Q: What does r2SCAN give for In4SbP3 (space group P-43m, no. 215)?
A: The bulk modulus is 61 GPa.

Task: estimate the PBEsol result for a (100)-oriented surface of Ba3Pb5 (space group Cmcm, no. 63) (11.1 Å film).
Answer: surface energy 0.54 J/m²

Q: What does MACE-MPA-0 (machine-learned potential) give for neutral antisite silver on the manganese sublattice in MnPt2Ag (space group P4/mmm, no. 123) (32-atom cell, from the pure elements)?
A: The defect formation enthalpy ΔHf is 1.14 eV.

Q: What does DD-RSH-CAM give for NaSr4B3N6 (space group Im-3m, no. 229)?
A: The calculated widest gap in the density of states around EF is 4.093 eV and the calculated electronic gap between occupied and empty levels is 4.093 eV.

Task: estimate the PET-MAD-S 1.6 (machine-learned potential) result for neutral antisite cadmium on the tellurium sublattice (site 1 of 2) in Cd5S3Te2 (space group Cm, no. 8) (30-atom cell, from the pure elements).
Answer: defect formation enthalpy ΔHf 2.87 eV

Task: estimate the r2SCAN result for neutral antisite lithium on the titanium sublattice (6-fold site) in LiFeTi2O6 (space group R3, no. 146) (40-atom cell) (remark: not the ground state).
Answer: total magnetic moment per cell 17 μB and highest spin magnetic moment among all atomic sites 3.736 μB

Q: What does r2SCAN give for a (001)-oriented surface of Ca2Ir2GaAl (space group C2/c, no. 15) (8.3 Å film)?
A: The surface energy is 1.22 J/m².

Q: What does PBEsol+D3(BJ) give for Sr2B4SnPbS12 (space group P-1, no. 2) (remark: doubtful: it includes the strain energy of another functional's geometry)?
A: The ΔH_mix relative to SrB2PbS6 (R-3) and SrB2SnS6 (R-3) is -4.180 meV per atom.